Computed values

Task: estimate the HSE06 result for InSb2AlP3As in #38 (remark: doubtful: it includes the strain energy of another functional's geometry).
Answer: mixing energy relative to In3AlP3As and Sb3AlP3As in the Amm2 structure 213.0 meV atom⁻¹